| Formula | Space group | Method | Remark | Result | measured |
|---|---|---|---|---|---|
| BaLu2F8 | C2/m | HSE06 | - | calculated least direct gap 9.53 eV; density 7.03 g/cm³; energy above competing phases -14 meV/atom | - |
| antifluorite Mg2C | - | r²SCAN+rVV10 | - | energy of formation 0.15 eV/atom | - |
| ZrSCl | Pmmn, #59 | r2SCAN | - | density 3.76 g/cm³; cohesive energy 5.26 eV/atom; states at Fermi level 0.387 per eV per atom | - |
| (SOCl2)(PO2Cl3) | Cm | r²SCAN+D4 | - | volume 27.8 Å³/atom | - |
| Tl3Cu3Nb2S8 | C2 | HSE06 | - | band gap by HSE06 2.44 eV | - |
| LiLuMo2O8 | I-4m2, #119 | r²SCANh | - | volume 13.5 Å³/atom | - |
| NaOH | R3m, #160 | r²SCAN+D3 | - | net moment 0.00 μB/atom | - |
| CsSbAs2O6 | P-3m1, #164 | HSE06 | - | calculated band gap 3.58 eV | - |
| MgP2H4 | I-4m2 | G₀W₀@r²SCAN | - | calculated excess of the least direct gap over the band gap by G0W0, before the exciton 0.16 eV | - |
| NdVO3 | Pnma, #62 | r²SCAN+U | 4f moments left out | net moment 0.00 μB/atom | - |
| U2AlC2 | R-3m, #166 | r2SCAN | the magnetic order is undecided | largest atomic moment 1.79 μB; magnetisation 0.33 T; size of the spin polarisation at Fermi level 6 %; lead of parallel spins over the best other order 0.9 meV per magnetic atom | - |
| M-YbTaO4 | - | PBE | - | energy of formation -2.95 eV/atom | - |
| AgYTe2 | P3m1, #156 | r2SCAN | - | volume 31.9 Å³/atom | - |
| GeTe | Pnma | optB88-vdW | - | energy of formation -0.09 eV/atom | GeTe (R3m): formation enthalpy = -33.5 kJ/mol |
| Fe2VGa | Fm-3m, #225 | r2SCAN | - | volume 12.2 Å³/atom | - |
| YAsSe | Pnma | PBE | - | density 5.93 g/cm³; energy above competing phases 30 meV/atom; cohesive energy 4.69 eV/atom | - |
| GaSeBr | P3m1, #156 | r²SCAN+rVV10 | - | volume 27.3 Å³/atom | - |
| Fe3Co2Ga | P-3m1 | r2SCAN | - | net moment 1.84 μB/atom | - |
| MnWO4 | I41/a, #88 | r²SCAN+U | - | lesser of the donor's d share of the valence edge and the acceptor's d share of the conduction edge 42 % | - |
| BaSrZr2O3N2 | P4/nmm, #129 | PBEsol | - | volume 15.6 Å³/atom | - |
| LuIn3 | Pm-3m | r2SCAN | - | density 9.09 g/cm³; cohesive energy 3.30 eV/atom; states at Fermi level 0.48 per eV per atom | - |
| Sn2IF3 | P-3m1, #164 | HSE06 | - | calculated least direct gap 3.14 eV; density 4.25 g/cm³; energy above competing phases -5 meV/atom | - |
| TlTaSe2 | P-6m2, #187 | r²SCAN+rVV10 | - | volume 24.5 Å³/atom | - |
| PbYCl5 | P-1, #2 | r²SCAN+rVV10 | - | volume 25.1 Å³/atom | - |